First-principles data

With HSE06, we obtain for orthorhombic GaAl3P3As (space group Pmm2, No. 25) a computed direct gap Eg,dir of 2.238 eV.
With HSE12, we obtain for monoclinic ordered Hf0.75Zr0.25S2 (space group P2/m, No. 10) a computed direct gap Eg,dir of 1.598 eV.
With HSE06, we obtain for cubic Mg6GeO8 (space group Fm-3m, No. 225) (biaxially strained by -3% in the (001) plane) a computed direct gap Eg,dir of 6.410 eV.
Calculations on monoclinic Mg2Zn4S3Se3 (space group P2/m, No. 10) (in the unit cell of Mg2Cd4S3Se3) with EV93 yield a computed direct gap Eg,dir of 0.659 eV.
With r2SCAN, we obtain for monoclinic CuAlSTe (space group Cc, No. 9) (biaxially strained by +1% in the (001) plane) a computed direct gap Eg,dir of 1.778 eV.
With GW (G0W0@r2SCAN), we obtain for AuGeAs (space group R3m) (on the lattice of AuSiAs) a computed direct gap Eg,dir of 1.987 eV.
With HSEsol, we obtain for orthorhombic Ga3PAsSb (space group Imm2, No. 44) a computed direct gap Eg,dir of 1.021 eV.
With DD-RSH-CAM, we obtain for tetragonal Ba2MgTe2Cl2 (space group I4/mmm, No. 139) a computed direct gap Eg,dir of 3.239 eV.
Calculations on 2H-CrS2 with r2SCAN yield a computed direct gap Eg,dir of 1.064 eV.
With HISS+SOC, we obtain for uzonite (As4S5) a computed direct gap Eg,dir of 2.873 eV.
With PBEsol+D3(BJ), we obtain for wurtzite-kesterite Ag2ZnSnS4 a computed direct gap Eg,dir of 0.641 eV.
With DD-RSH-CAM, we obtain for monoclinic magnesium cadmium mercury selenide Mg2CdHgSe4 (space group Pm, No. 6) (biaxially strained by +1.5% in the (100) plane) a computed direct gap Eg,dir of 2.286 eV.
Calculations on triclinic rubidium bromide RbBr3 (space group P-1, No. 2) with PBEsol yield a computed direct gap Eg,dir of 1.633 eV.
Calculations on tetragonal barium scandium gallium telluride BaScGaTe4 (space group P-42m, No. 111) with LAK yield a computed direct gap Eg,dir of 2.216 eV.
Calculations on PbTi2O5 (space group Pmmn) with HSE06 yield a computed direct gap Eg,dir of 3.980 eV.
Calculations on Ca2CdIBr5 (space group Cm) (+1.2% uniaxial strain along [010]) with vdW-DF-C09 yield a computed direct gap Eg,dir of 2.849 eV.
As measured, MgSe (zinc blende, F-43m) has a band gap of 4.05 eV (300 K). With PBEsol, we obtain for orthorhombic magnesium selenide MgSe (space group Pmmn, No. 59) a computed direct gap Eg,dir of 2.489 eV.
With mBJ, we obtain for rhombohedral ordered Ga0.5Al0.5N (space group R3m, No. 160) (under 6 GPa) a computed direct gap Eg,dir of 3.932 eV.
With HSE12s, we obtain for monoclinic yttrium scandium aluminum nitride YScAl2N4 (space group C2/m, No. 12) a computed direct gap Eg,dir of 2.981 eV.
With HSE06, we obtain for Cd3SSe2 (space group Immm) a computed direct gap Eg,dir of 0.424 eV.
Calculations on orthorhombic ZnAlAsO (space group Pca2_1, No. 29) with r2SCAN+D3(BJ) yield a computed direct gap Eg,dir of 1.287 eV.
When ZnS (sphalerite, F-43m) is measured, the band gap is 3.8 eV (p-type). Calculations on zinc-blende ZnS (space group F-43m) (-3% biaxial strain in the (111) plane, other dimensions held) with PBEsol yield a computed direct gap Eg,dir of 2.267 eV.
Calculations on rhombohedral radium aluminum bromide RaAl2Br6 (space group R3, No. 146) with HSE06+D3(BJ) yield a computed direct gap Eg,dir of 4.436 eV, a Hill shear modulus of 3.22 GPa, an E_Hill of 8.74 GPa, an elastic modulus C11 of 15.91 GPa, an elastic modulus C12 of 8.94 GPa and an elastic modulus C13 of 5.42 GPa.
With LDA, we obtain for K2CdBr2Cl2 (space group C2/m) a computed direct gap Eg,dir of 3.180 eV.